DFT-r2SCAN run on scandium(II) oxide (ScO) [Fm-3m, no. 225] finished: interband ε2 (3 eV) = 0.67, interband ε2 (5 eV) = 0.11
DFT-r2SCAN run on Sc5Ni2Ge [I4/mcm, no. 140] finished: interband ε2 (3 eV) = 14, interband ε2 (5 eV) = 7.2
DFT-r2SCAN run on Ca3Ni6RuB2 [R-3m, no. 166] finished: interband ε2 (0.5 eV) = 65, interband ε2 (0.75 eV) = 63, interband ε2 (1 eV) = 38, interband ε2 (1.25 eV) = 29, interband ε2 (1.5 eV) = 24, interband ε2 (2 eV) = 15
DFT-r2SCAN run on Hf4NiZn [P4/mcc] finished: interband ε2 (3 eV) = 11, interband ε2 (5 eV) = 6.8